Cu$_{2}$Sc$_{3}$ (space group P4/mmm) by DFT-r2SCAN => number of electrons per f.u. not assigned to any atom 0.16